First-principles data

We ran r2SCAN meta-GGA on S on O's site next to interstitial Cu in monoclinic HfO2 [P21/c] (charge -1, on the O site with 3 Hf at 2.04 to 2.14 Å) (remark: such values missed their lab check) and found that its initial-state O 1s binding-energy shift from the perfect crystal (one atom 2.6 Å from the defect's centre) is -0.06 eV, its initial-state O 1s binding-energy shift from the perfect crystal (one atom 2.7 Å from the defect's centre, the lower in value of 2 sorts there) is -0.15 eV, its initial-state O 1s binding-energy shift from the perfect crystal (one atom 2.7 Å from the defect's centre, the higher in value of 2 sorts there) is 0.48 eV, its initial-state O 1s binding-energy shift from the perfect crystal (one atom 2.9 Å from the defect's centre) is -0.16 eV, its initial-state O 1s binding-energy shift from the perfect crystal (one atom 3.0 Å from the defect's centre) is 0.03 eV and its initial-state O 1s binding-energy shift from the perfect crystal (one atom 3.2 Å from the defect's centre, the lower in value of 2 sorts there) is -0.51 eV.

When the Zr(Y)-Hf(Y) complex in cubic Y2O3 (charge 0, on the Y site with 6 O at 2.25 to 2.33 Å) is calculated with r2SCAN meta-GGA (remark: such values missed their lab check), the initial-state O 1s binding-energy shift from the perfect crystal (one atom 3.9 Å from the defect's centre) is 0.37 eV, the initial-state O 1s binding-energy shift from the perfect crystal (one atom 4.2 Å from the defect's centre) is 0.16 eV and the initial-state O 1s binding-energy shift from the perfect crystal (one atom 4.3 Å from the defect's centre) is 0.25 eV.

We ran r2SCAN meta-GGA on the Cl(O)-C(Al) complex in alpha-Al2O3 [R-3c, rhombohedral] (charge 0) (remark: such values missed their lab check) and found that its initial-state O 1s binding-energy shift from the perfect crystal (one atom 2.9 Å from the defect's centre, the higher in value of 2 sorts there) is 0.17 eV and its initial-state O 1s binding-energy shift from the perfect crystal (one atom 3.3 Å from the defect's centre) is 0.06 eV.

When the La(Zr)-F(O) complex in zircon (ZrSiO4) (charge 0) is calculated with r2SCAN meta-GGA (remark: such values missed their lab check), the initial-state O 1s binding-energy shift from the perfect crystal (one atom 2.3 Å from the defect's centre) is -0.16 eV, the initial-state O 1s binding-energy shift from the perfect crystal (mean over 2 atoms 2.5 Å from the defect's centre) is -0.33 eV, the initial-state O 1s binding-energy shift from the perfect crystal (mean over 2 atoms 2.6 Å from the defect's centre) is -0.46 eV, the initial-state O 1s binding-energy shift from the perfect crystal (mean over 2 atoms 3.3 Å from the defect's centre) is 0.20 eV, the initial-state O 1s binding-energy shift from the perfect crystal (one atom 3.4 Å from the defect's centre, the lower in value of 2 sorts there) is -0.38 eV and the initial-state O 1s binding-energy shift from the perfect crystal (one atom 3.4 Å from the defect's centre, the higher in value of 2 sorts there) is -0.32 eV.

We ran r2SCAN meta-GGA on the Sc(Mg)-Na(Mg) complex in B1 MgO (charge 0) (remark: such values missed their lab check) and found that its initial-state O 1s binding-energy shift from the perfect crystal (mean over 2 atoms 1.6 Å from the defect's centre) is 0.16 eV, its initial-state O 1s binding-energy shift from the perfect crystal (mean over 2 atoms 2.6 Å from the defect's centre, the lower in value of 2 sorts there) is -0.46 eV, its initial-state O 1s binding-energy shift from the perfect crystal (mean over 2 atoms 2.6 Å from the defect's centre, the higher in value of 2 sorts there) is 0.55 eV, its initial-state O 1s binding-energy shift from the perfect crystal (mean over 2 atoms 3.4 Å from the defect's centre, the lower in value of 2 sorts there) is -0.53 eV and its initial-state O 1s binding-energy shift from the perfect crystal (mean over 2 atoms 3.4 Å from the defect's centre, the higher in value of 2 sorts there) is 0.46 eV.

When the V(O)-La(Zr) complex in ordered Hf0.5Zr0.5O2 [Pc, monoclinic] (polar orthorhombic phase, Hf and Zr in alternate (001) planes, charge -1, on the O site with 2 Zr at 2.04 to 2.16 Å and 1 Hf at 2.13 Å) is calculated with r2SCAN meta-GGA (remark: such values missed their lab check), the initial-state O 1s binding-energy shift from the perfect crystal (one atom 3.0 Å from the defect's centre) is -0.10 eV, the initial-state O 1s binding-energy shift from the perfect crystal (one atom 3.1 Å from the defect's centre) is -0.48 eV, the initial-state O 1s binding-energy shift from the perfect crystal (one atom 3.3 Å from the defect's centre) is -0.13 eV, the initial-state O 1s binding-energy shift from the perfect crystal (one atom 3.4 Å from the defect's centre, the lower in value of 2 sorts there) is -0.34 eV, the initial-state O 1s binding-energy shift from the perfect crystal (one atom 3.4 Å from the defect's centre, the higher in value of 2 sorts there) is -0.04 eV and the initial-state O 1s binding-energy shift from the perfect crystal (one atom 3.5 Å from the defect's centre) is -0.04 eV.

We ran r2SCAN meta-GGA on C on O's site next to Ga on Zr's site in monoclinic ZrO2 [P21/c] (charge +1, on the O site with 3 Zr at 2.05 to 2.16 Å) (remark: such values missed their lab check) and found that its initial-state O 1s binding-energy shift from the perfect crystal (one atom 5.0 Å from the defect's centre) is 0.47 eV.

We ran r2SCAN meta-GGA on the Mg(Ga)-Ge(Ga) complex in β-Ga2O3 (charge 0, on the Ga site with 4 O at 1.84 to 1.87 Å and the Ga site with 6 O at 1.94 to 2.07 Å) (remark: such values missed their lab check) and found that its initial-state O 1s binding-energy shift from the perfect crystal (one atom 1.0 Å from the defect's centre) is 0.20 eV, its initial-state O 1s binding-energy shift from the perfect crystal (one atom 2.1 Å from the defect's centre) is 0.74 eV, its initial-state O 1s binding-energy shift from the perfect crystal (one atom 2.3 Å from the defect's centre) is -0.70 eV, its initial-state O 1s binding-energy shift from the perfect crystal (one atom 2.4 Å from the defect's centre) is -0.69 eV, its initial-state O 1s binding-energy shift from the perfect crystal (one atom 3.0 Å from the defect's centre, the 3rd highest in value of 3 sorts there) is -0.53 eV and its initial-state O 1s binding-energy shift from the perfect crystal (one atom 3.0 Å from the defect's centre, the 2nd highest in value of 3 sorts there) is -0.38 eV.

When the Al(Si)-Al(Si) complex in zircon-type HfSiO4 (charge 0) is calculated with r2SCAN meta-GGA (remark: such values missed their lab check), the initial-state O 1s binding-energy shift from the perfect crystal (one atom 1.5 Å from the defect's centre) is 2.77 eV, the initial-state O 1s binding-energy shift from the perfect crystal (one atom 1.7 Å from the defect's centre) is 2.96 eV, the initial-state O 1s binding-energy shift from the perfect crystal (mean over 2 atoms 2.0 Å from the defect's centre) is -0.80 eV, the initial-state O 1s binding-energy shift from the perfect crystal (one atom 2.2 Å from the defect's centre) is -0.87 eV, the initial-state O 1s binding-energy shift from the perfect crystal (one atom 2.3 Å from the defect's centre) is -0.54 eV and the initial-state O 1s binding-energy shift from the perfect crystal (one atom 3.4 Å from the defect's centre, the lower in value of 2 sorts there) is -0.67 eV.

We ran r2SCAN meta-GGA on F on O's site next to Mg on Ti's site in rutile TiO2 [P42/mnm] (charge -1) (remark: such values missed their lab check) and found that its initial-state O 1s binding-energy shift from the perfect crystal (one atom 4.2 Å from the defect's centre) is 0.20 eV and its initial-state O 1s binding-energy shift from the perfect crystal (one atom 4.7 Å from the defect's centre) is 0.16 eV.